Calculated properties

- FeTe2 (P-3m1, trigonal): rev-vdW-DF2 density of states within about 0.2 eV of the Fermi energy 1.156 states/eV per atom, average Fermi velocity 2.583 10⁵ m/s, DOS spin polarization near EF -62.57 %, largest local magnetic moment (spin contribution) 1.060 Bohr magnetons, total-energy difference E − E_Pnnm 135.1 meV per atom
- Bi3Sb3Se2STe6, nanosheet, +4.5% in-plane uniaxial strain perpendicular to the shortest lattice vector: DFT-PBE mean NN distance 2.936 Å, out-of-plane distance between the outermost atoms 7.290 Å, shortest S–neighbor distance in the first coordination shell 2.534 Å, maximum distance from S to its first-shell neighbors 2.868 Å, in-plane transverse strain -1.214 %
- Ca2ZrTiO6 (Amm2): DFT-PBE (remark: doubtful) length of lattice vector c 9.260 Å
- high-temperature clinoenstatite (MgSiO3) (C2/c, monoclinic), ε_[001] = +2%, uniaxial: PBEsol0 calculated band gap 6.83 eV; vs experimental value: unstrained MgSiO3 (enstatite, Pbca): band gap 8.8 eV (300 K, normal-incidence specular reflectance)